(101) distorted infinite-layer FeCaO2 surface, O termination above Fe | r²SCAN+U | mean of the two principal surface stresses (tension positive): -0.8 N/m